Task: estimate the transition-state theory on rev-vdW-DF2//r2SCAN+rVV10 result for the reaction C4H7O2* + H* → C3H8 + CO2* at a full inhibitor layer of butanoic acid (bound by nPrCOOH + OH* → C4H7O2* + H2O; 4.5 per nm²) on a-Al₂O₃ with a surface OH coverage of 7.2 per nm² (A = 1.11 nm² per cell) (remark: r2SCAN+rVV10 missed its lab check on layers' densities and losses; a product that is written as adsorbed lies loose; one patch of a glass that a learned potential made; other bonds change too; the loss may only thin the layer; the slab has a lower form; with estimated vibrations).
Answer: lg(r_net / s⁻¹) per site, competing pathways excluded, T = 150 °C -14.8, lg(r_net / s⁻¹) per site, competing pathways excluded, T = 250 °C -9.5, lg(r_net / s⁻¹) per site, competing pathways excluded, T = 350 °C -5.8 and lg(r_net / s⁻¹) per site, competing pathways excluded, T = 450 °C -3.2

Task: estimate the transition-state theory on HSE06-D3(BJ)//r2SCAN+rVV10 result for the reaction [C2H3O2]* + MoCl5 → Cl* + [C2H3O2]MoCl4 at a full inhibitor layer of acetic acid (bound by AcOH + NH2* → C2H3O2* + NH3; 4.3 per nm²), less one molecule per cell, on a-Si₃N₄ with an areal density of 4.3 per nm² for NH₂ and 4.3 per nm² for NH (surface cell area 1.16 nm², p = 10 Pa) (remark: not checked against measurements; its edge-sharing tetrahedra may be unusually reactive; its electronic state is in doubt; one patch of a glass that a learned potential made; the slab has a lower form; with estimated vibrations).
Answer: lg(r_net / s⁻¹) per site, competing pathways excluded, T = 250 °C -12.2, lg(r_net / s⁻¹) per site, competing pathways excluded, T = 400 °C -10.0 and lg(r_net / s⁻¹) per site, competing pathways excluded, T = 550 °C -8.5

Q: What does transition-state theory on rev-vdW-DF2//r2SCAN+rVV10 give for the reaction O-H* + Hf(NMe2)4 → O-Hf(NMe2)3* + HNMe2 (Hf(NMe2)4 = tetrakis(dimethylamido)hafnium) at a full inhibitor layer of 1,3-diisopropylimidazol-2-ylidene (bound by IiPr + H* → C9H17N2*; 0.7 per nm²) on a-SiO₂ with a surface OH coverage of 4.1 per nm² (surface cell area 1.45 nm², p = 10 Pa) (remark: not checked against measurements; from a constrained structure, not a true saddle; one patch of a glass that a learned potential made; the slab has a lower form; with estimated vibrations)?
A: The lg(r_net / s⁻¹) per site, competing pathways excluded, T = 150 °C is 4.1, the lg(r_net / s⁻¹) per site, competing pathways excluded, T = 250 °C is 3.5 and the lg(r_net / s⁻¹) per site, competing pathways excluded, T = 350 °C is 2.2.

Task: estimate the transition-state theory on r2SCAN+rVV10 result for the reaction SiH2I2 → SiHI* + H* + I* (in which further bonds part too) on bare W(110) (1.13 nm² cell, gas at 10 Pa) (remark: this method missed its lab check on sticking probabilities; a lower, reacted state exists; an upper limit; no saddle was found; other bonds change too).
Answer: lg(r_net / s⁻¹) per site, competing pathways excluded, T = 150 °C 4.2, lg(r_net / s⁻¹) per site, competing pathways excluded, T = 250 °C 4.1, lg(r_net / s⁻¹) per site, competing pathways excluded, T = 350 °C 4.1 and lg(r_net / s⁻¹) per site, competing pathways excluded, T = 450 °C 4.1

Task: estimate the transition-state theory on optB88-vdW//r2SCAN+rVV10 result for the reaction Ru(dmbd)(CO)3 → Ru(dmbd)(CO)2* + CO (Ru(dmbd)(CO)3 = tricarbonyl(2,3-dimethylbutadiene)ruthenium) on amorphous HfO2 with 6.7 OH per nm² (1.19 nm² cell, gas at 10 Pa) (remark: r2SCAN+rVV10 missed its lab check on sticking probabilities; one patch of a glass that a learned potential made; other bonds change too; the saddle may be that of another motion).
Answer: lg(r_net / s⁻¹) per site, competing pathways excluded, T = 150 °C -8.3, lg(r_net / s⁻¹) per site, competing pathways excluded, T = 250 °C -6.9, lg(r_net / s⁻¹) per site, competing pathways excluded, T = 350 °C -6.0 and lg(r_net / s⁻¹) per site, competing pathways excluded, T = 450 °C -5.3

Q: What does transition-state theory on rev-vdW-DF2//r2SCAN+rVV10 give for the reaction HfCp(NMe2)3 → C11H22HfN3* + H* (by C-H scission; HfCp(NMe2)3 = (cyclopentadienyl)tris(dimethylamido)hafnium) at a full inhibitor layer of benzenethiol (bound by PhSH → C6H5* + S* + ½ H2; 1.9 per nm²) on clean Ru(0001) surface (surface cell area 1.57 nm², p = 10 Pa) (remark: not checked against measurements; a product has no bond to the surface, and might desorb; assumes that the H is carried off; the inhibitors move aside, over an unknown barrier; with estimated vibrations)?
A: The lg(r_net / s⁻¹) per site, competing pathways excluded, T = 150 °C is -21.0, the lg(r_net / s⁻¹) per site, competing pathways excluded, T = 250 °C is -18.3 and the lg(r_net / s⁻¹) per site, competing pathways excluded, T = 350 °C is -16.5.

Task: estimate the transition-state theory on rev-vdW-DF2//r2SCAN+rVV10 result for the reaction Ru(EtCp)(dmpd) → Ru(EtCp)* + dmpd* (Ru(EtCp)(dmpd) = (2,4-dimethylpentadienyl)(ethylcyclopentadienyl)ruthenium) at a full inhibitor layer of acetic acid (bound by AcOH → C2H3O2* + ½ H2; 5.6 per nm²) on clean (100) surface of TiN (surface cell area 1.78 nm², p = 10 Pa) (remark: not checked against measurements; from a constrained structure, not a true saddle; its electronic state is in doubt; the final products' energy is unknown; with estimated vibrations).
Answer: lg(r_net / s⁻¹) per site, competing pathways excluded, T = 150 °C -85.4, lg(r_net / s⁻¹) per site, competing pathways excluded, T = 250 °C -69.4 and lg(r_net / s⁻¹) per site, competing pathways excluded, T = 350 °C -58.5